rev-vdW-DF2 run on Ti(CH3)2Cl2 adsorbed on an aluminum-terminated γ-TiAl(110) slab (remark: this method missed its lab check) finished: ΔEf [Ti(s), CH4(g), HCl(g), H2(g) reference] = -3.28 eV
hybrid DFT (HSE06) run on self-trapped hole center in the peroxide configuration (q = +2) in amorphous In-Ga-Zn oxide (5:1:6 cation ratio), on atoms within a few Å of an O site at the top of the valence band, originally bonded to Zn at 1.89 Å, Zn at 1.93 Å, Zn at 1.95 Å, Zn at 2.04 Å, Fermi level at the conduction band minimum, against the perfect film (remark: a learned potential made the glass; not checked against measurements, and a related check on crystals missed; one site in one model) finished: defect formation energy, q = +2 = 2.87 eV
r²SCAN+rVV10//rev-vdW-DF2 run on Zr(N(CH3)2)3 adsorbed on Si-terminated ZrSi2(021) (axes c < a < b) (remark: the same calculation in rev-vdW-DF2 missed its lab check) finished: ΔEf [Zr(s), CH4(g), NH3(g), H2(g) reference] = 2.55 eV
optB88-vdW//rev-vdW-DF2 run on CHOH adsorbed on Si-terminated IrSi(011) (axes b < a < c) (remark: the same calculation in rev-vdW-DF2 missed its lab check) finished: ΔEf (vs. CH4(g), H2O(g), H2(g)) = 1.35 eV
r²SCAN+rVV10//rev-vdW-DF2 run on CH2CC* on W(110) (remark: the same calculation in rev-vdW-DF2 missed its lab check) finished: formation energy referenced to gas-phase CH4 and H2 = 2.12 eV
DFT (r2SCAN) run on one added water molecule (whole or as two hydroxyls) in amorphous In-Ga-Zn oxide (In:Ga:Zn = 1:2:1), at a site beside a void where it rests at charge 0 as two hydroxyls, with O bonded to Ga at 1.88 Å, In at 2.18 Å, and O bonded to Ga at 1.90 Å, In at 2.33 Å, Fermi level at the conduction band minimum, against water vapour (remark: a learned potential made the glass; not checked against measurements, and a related check on crystals missed; without dispersion; one site in one model) finished: defect formation energy, q = 0 = -1.27 eV
HSE06 (relaxed in HSE06) run on fluorine substituting for oxygen in amorphous InGaZnO4, fourfold O site in the pristine host with Zn at 1.97 Å and In at 2.06, 2.20 and 2.21 Å, EF = EC, ½F2 and ½O2 as references (remark: a learned potential made the glass; not checked against measurements; one site in one model; the ion has left its site, so it's more like an interstitial near a neutral vacancy) finished: defect formation energy, q = -1 = -0.44 eV
optB88-vdW//rev-vdW-DF2 run on BBr2* on Mo(321) (remark: the same calculation in rev-vdW-DF2 missed its lab check; some starts fell apart, so it may be short-lived) finished: ΔEf (vs. HBr(g), BH3(g), H2(g)) = -3.44 eV
RPBE//rev-vdW-DF2 run on AlCl4 adsorbed on Al-terminated Al3Ta(110) (remark: the same calculation in rev-vdW-DF2 missed its lab check) finished: formation energy w.r.t. Al(s) + HCl(g) + H2(g) = -5.34 eV
hybrid DFT (HSE06) run on near-interface O vacancy in SiO2/Si(111), 5.1 Å into a-SiO2 from interface 2, 2 Si neighbors, EF = E_VBM(Si), O2 molecule reference (remark: one site in one model; not checked against measurements) finished: formation energy (q = 0) = 5.33 eV
DFT (r2SCAN) run on O-site N dopant in amorphous InGaZnO (In/Ga/Zn = 10/1/1), fourfold O site in the pristine host with Zn at 2.03 Å and In at 2.13, 2.16 and 2.37 Å, EF = EC, ½N2 and ½O2 as references (remark: a learned potential made the glass; not checked against measurements, and a related check on crystals missed; a single hole may be bound too weakly; one site in one model) finished: defect formation energy, q = 0 = 4.50 eV
hybrid DFT (HSE06) run on interstitial C near the interface of SiO2 on the polar faces of 4H-SiC, 4.5 Å into the amorphous SiO2 from interface 2, the C face, (000-1), of 4H-SiC against SiO2, bonded to 1 O + 1 Si at charge +2, bonded to 1 O + 2 Si at charge -2, Fermi level at the VBM of 4H-SiC, against graphite (remark: one site in one model; includes a wider rearrangement of the stack; not converged with the cell's size; not checked against measurements) finished: formation energy (q = -2) = 11.20 eV
RPBE//rev-vdW-DF2 run on CCHO* on Ir(211) (remark: the same calculation in rev-vdW-DF2 missed its lab check) finished: ΔEf (vs. CH4(g), H2O(g), H2(g)) = 3.15 eV
RPBE on r²SCAN geometries run on trigonal Ta2C (#164), neutral vacant Ta site (VTa), Δμi ≤ 0 and vacancy E_f ≥ 0 as the only bounds on the rich limits, no limits from other compounds (remark: not checked against measurements) finished: formation energy in the Ta-rich limit = 5.16 eV, formation energy in the C-rich limit = 4.17 eV
r²SCAN+rVV10//rev-vdW-DF2 run on CH3CHC(O)CHCCHCHCH* on Ru(0001) (remark: the same calculation in rev-vdW-DF2 missed its lab check) finished: ΔEf (vs. CH4(g), H2O(g), H2(g)) = 6.60 eV
RPBE//rev-vdW-DF2 run on atomic H adsorbed on Si-terminated C54-TiSi2(111) precovered with 17.6 Ti per nm², periodic surface cell of 1.36 square nanometres (remark: the same calculation in rev-vdW-DF2 missed its lab check on clean surfaces; the program warned about an electronic state) finished: E_f [reference species: H2(g)] = -0.73 eV, E_ads − E_ads(clean surface), positive if weaker = -0.61 eV